First-principles data

## orthorhombic Bi₂Li₉Sb [Immm]
DFT (PBEsol) results
calculated band gap: 0.48 eV